monoclinic KMn6(P3O10)(P2O7)2 [#11]
functional: r2SCAN+U
electron mass (at 8° from the normal to the bc plane): 0.48 m_e
electron mass (along b): 0.49 m_e
electron mass (at 8° from c): 0.50 m_e